N on O's site in amorphous InGaZnO4 (cooled at 3 K/ps), at an O site originally bonded to Ga at 1.88 Å, Zn at 2.02 Å, Zn at 2.10 Å, In at 2.29 Å, Fermi level at the conduction band minimum, against ½N2 and ½O2
functional: DD-PBE0
remark: a learned potential made the glass; not checked against measurements, and a related check on crystals missed; one site in one model
ΔE_f (charge -1): 3.33 eV

CCC(C)CCHC(C)O adsorbed on Ru(10-11)
functional: RPBE//rev-vdW-DF2
remark: the same calculation in rev-vdW-DF2 missed its lab check
formation energy referenced to gas-phase CH₄, H₂O and H₂: 12.42 eV